| Crystal | Symmetry | Case | Method | Remark | Result |
|---|---|---|---|---|---|
| FeBr3 | R-3 | evaluated at temperature T = 600 K | r²SCAN+U+rVV10 | - | phonon thermal conductivity 1.2 W m-1 K-1; phonon thermal conductivity of the isotopically pure crystal 1.2 W m-1 K-1; κL at 100 nm grain size 1.0 W m-1 K-1; lattice contribution to the thermal diffusivity 0.77 mm²/s; CV 1.49 MJ/(m³ K); heat-capacity-weighted anharmonic linewidth (% of frequency) 5.3 |
| IrPSe | Pca21 | - | r2SCAN | - | total-energy difference E(nonpolar reference) − E(polar) 693 meV/atom |
| MgGeB2O6 | C2/c | evaluated at temperature T = 600 K | r2SCAN | - | phonon frequency at 50% of cumulative κ_lat (grain size 100 nm) 116 cm^-1; phonon frequency at 90% of cumulative κ_lat (grain size 100 nm) 450 cm^-1 |
| CdAlBiTe | R3m | - | r²SCAN and r²SCAN+rVV10 | - | static dielectric constant ε0 13.9 |
| Pd2Mg3Sr2 | C2/m | - | r2SCAN | - | energy of the highest-frequency phonon mode 32 meV |
| In2BF5 | Cm | - | r²SCAN+rVV10 and r²SCAN | - | ν of the strongest IR band 1085 cm^-1; integrated molar absorption coefficient of the strongest IR band 912 km/mol; total IR intensity 3529 km/mol; frequency of the highest polar LO mode 1150 cm^-1 |
| CsSiP2O7F | P21 | - | r2SCAN | - | cv at 298 K 0.532 J g⁻¹ K⁻¹ |
| TaS5 | P21/m | - | r²SCAN+rVV10 | - | formation energy -0.54 eV atom⁻¹ |
| Ga2SiTe | I-42d | electron transport | r²SCAN + spin-orbit coupling | The undoped crystal's own electrons and holes change the coefficient by 10 μV/K or more up to 10¹⁸ per cm³ at 900 K, and the second set's often at heavier doping and lower temperature too. Those values hang on the gap, and on giving electrons and holes the same relaxation time. r2SCAN usually makes a gap too narrow. HSE06 gives these bands a gap of 1.28 eV | highest power factor normalised by the relaxation time at 300 K 24 ×10¹⁰ W/(m K² s); highest power factor normalised by the relaxation time at 600 K 75 ×10¹⁰ W/(m K² s); highest power factor normalised by the relaxation time at 900 K 140 ×10¹⁰ W/(m K² s) |
| MnNiF6 | R-3 | Ni 2p3/2 core level | HSE06 | - | BE relative to the VBM 851.87 eV |
| Pt2La2O7 | Fd-3m | holes | r²SCAN + spin-orbit coupling | The undoped crystal's own electrons and holes change the coefficient by 10 μV/K or more up to 10¹⁹ per cm³ at 900 K, and the second set's often at heavier doping and lower temperature too. Those values, of which some even have their sign reversed, hang on the gap, and on giving electrons and holes the same relaxation time. r2SCAN usually makes a gap too narrow. HSE06 gives these bands a gap of 2.43 eV; The holes are so heavy that they may hop rather than move in bands, which the calculation assumes | highest power factor normalised by the relaxation time at 300 K 8.6 ×10¹⁰ W/(m K² s); highest power factor normalised by the relaxation time at 600 K 13 ×10¹⁰ W/(m K² s); highest power factor normalised by the relaxation time at 900 K 16 ×10¹⁰ W/(m K² s) |
| MnZnTe2 | P-4m2 | evaluated at temperature T = 300 K | r²SCAN+rVV10 | - | phonon frequency at 50% of cumulative κ_lat (grain size 100 nm) 44 cm^-1; phonon frequency at 90% of cumulative κ_lat (grain size 100 nm) 92 cm^-1 |